DFT results

tetragonal Ni9Ge (space group P4/mmm, No. 123)
functional: r2SCAN meta-GGA
remark: the magnetic order is undecided
magnetic moment: 0.0 μB/atom

monoclinic CuBeGaSe3 (space group Cm, No. 8)
functional: r2SCAN meta-GGA
density: 5.20 g/cm³
energy above competing phases: 27 meV/atom
cohesive energy: 3.69 eV/atom

ClF5 (space group I4), (120) surface
functional: r2SCAN meta-GGA
surface energy: 0.0 J/m2

rhombohedral RbBaNiIrO6 (space group R-3m, No. 166)
functional: r²SCAN+U
largest atomic moment: 1.74 μB
magnetisation: 0.00 T
lead of parallel spins over the best other order: -16 meV per magnetic atom